{"compound": "Na3LiSr2Se4", "space_group": "Cm", "method": "DFT-r2SCAN", "mean electronic relative permittivity": 4.075, "long-wavelength refractive index (mean over directions)": 2.019}
{"compound": "RbKH2Cl4", "space_group": "I422", "method": "DFT-PBEsol", "mean electronic relative permittivity": 2.574, "long-wavelength refractive index (mean over directions)": 1.604, "birefringence (extraordinary less ordinary index)": -0.131}
{"compound": "β-B2O3", "space_group": "Cmc21", "method": "DFT (LDA)", "mean electronic relative permittivity": 3.022, "long-wavelength refractive index (mean over directions)": 1.738, "experiment": "B2O3 (amorphous, vitreous): refractive index 1.463 (287.6 K)"}
{"compound": "Na2LiAsSe4", "space_group": "No. 82", "method": "DFT-PBEsol", "remark": "doubtful", "mean electronic relative permittivity": 6.199, "long-wavelength refractive index (mean over directions)": 2.490}
{"compound": "potassium dichloroargentate(I)", "space_group": "No. 12", "method": "HLE16", "mean electronic relative permittivity": 1.914, "long-wavelength refractive index (mean over directions)": 1.383}
{"compound": "RbCuS", "space_group": "Cmcm", "method": "LDA+U", "mean electronic relative permittivity": 3.272, "long-wavelength refractive index (mean over directions)": 1.809}
{"compound": "cadmium tin selenide Cd2SnSe4", "space_group": "No. 121", "method": "DFT-PBEsol", "remark": "doubtful", "mean electronic relative permittivity": 7.816, "long-wavelength refractive index (mean over directions)": 2.796}
{"compound": "ordered ZnS0.75Se0.25", "space_group": "No. 115", "method": "AM05", "mean electronic relative permittivity": 6.261, "long-wavelength refractive index (mean over directions)": 2.502, "birefringence (extraordinary less ordinary index)": -0.007}
{"compound": "SrMg4S3O2", "space_group": "Cm", "method": "DFT-PBEsol", "mean electronic relative permittivity": 4.874, "long-wavelength refractive index (mean over directions)": 2.208}
{"compound": "strontium calcium magnesium oxide Sr2CaMgO4", "space_group": "No. 65", "method": "HLE16", "mean electronic relative permittivity": 3.254, "long-wavelength refractive index (mean over directions)": 1.804}
{"compound": "silver lithium telluride AgLiTe", "space_group": "No. 62", "system": "fixed NaLiTe cell", "method": "DFT-r2SCAN", "remark": "doubtful", "mean electronic relative permittivity": 7.240, "long-wavelength refractive index (mean over directions)": 2.691}
{"compound": "rubidium beryllium phosphide RbBeP", "space_group": "No. 187", "method": "DFT-PBEsol", "remark": "doubtful", "mean electronic relative permittivity": 6.673, "mean lattice thermal conductivity at 300 K [W/(m K)]": 13.14, "lattice thermal conductivity across the c axis at 300 K [W/(m K)]": 17.21, "lattice thermal conductivity along the c axis at 300 K [W/(m K)]": 4.994, "mean lattice thermal conductivity at 300 K with a single isotope of each element [W/(m K)]": 13.18, "long-wavelength refractive index (mean over directions)": 2.583}
{"compound": "Sr4SbBr5", "space_group": "No. 12", "method": "EV93", "mean electronic relative permittivity": 3.651, "long-wavelength refractive index (mean over directions)": 1.911}
{"compound": "indium aluminum nitride InAl5N6", "space_group": "No. 157", "method": "r2SCAN+D3(BJ)", "mean electronic relative permittivity": 4.597, "long-wavelength refractive index (mean over directions)": 2.144, "birefringence (extraordinary less ordinary index)": 0.046}
{"compound": "ordered Cs2S0.5Se0.5", "space_group": "No. 166", "method": "DFT-PBEsol", "mean electronic relative permittivity": 3.670, "long-wavelength refractive index (mean over directions)": 1.916, "birefringence (extraordinary less ordinary index)": 0.001}
{"compound": "Mg3ZnSe4", "space_group": "Amm2", "method": "r2SCAN+D4", "mean electronic relative permittivity": 4.506, "long-wavelength refractive index (mean over directions)": 2.123}
{"compound": "potassium thallium fluoride K3TlF4", "space_group": "No. 221", "method": "DFT-PBEsol", "mean electronic relative permittivity": 2.636, "long-wavelength refractive index (mean over directions)": 1.624, "birefringence (extraordinary less ordinary index)": 0.000}
{"compound": "MgIn2Se3S", "space_group": "No. 1", "method": "r2SCAN+D3(BJ)", "mean electronic relative permittivity": 5.596, "long-wavelength refractive index (mean over directions)": 2.365}
{"compound": "yttrium lutetium tungsten oxide YLu5WO12", "space_group": "No. 1", "method": "DFT-r2SCAN", "mean electronic relative permittivity": 4.358, "long-wavelength refractive index (mean over directions)": 2.087}
{"compound": "Zn6S2TeSe3", "space_group": "No. 1", "method": "DFT-PBEsol", "mean electronic relative permittivity": 7.330, "long-wavelength refractive index (mean over directions)": 2.707}
{"compound": "LaGaOSeS", "space_group": "P21/m", "method": "DFT-r2SCAN", "mean electronic relative permittivity": 6.745, "long-wavelength refractive index (mean over directions)": 2.597}
{"compound": "magnesium tin nitride", "space_group": "No. 122", "method": "DFT-PBEsol", "remark": "doubtful", "mean electronic relative permittivity": 6.406, "mean lattice thermal conductivity at 300 K [W/(m K)]": 45.98, "lattice thermal conductivity across the c axis at 300 K [W/(m K)]": 43.30, "lattice thermal conductivity along the c axis at 300 K [W/(m K)]": 51.35, "mean lattice thermal conductivity at 300 K with a single isotope of each element [W/(m K)]": 51.30, "long-wavelength refractive index (mean over directions)": 2.531}
{"compound": "K3NaTe4O10", "space_group": "No. 6", "method": "SG4", "mean electronic relative permittivity": 3.050, "long-wavelength refractive index (mean over directions)": 1.746}
{"compound": "BaSrI2Br2", "space_group": "No. 31", "method": "DFT-PBEsol", "mean electronic relative permittivity": 4.369, "long-wavelength refractive index (mean over directions)": 2.090}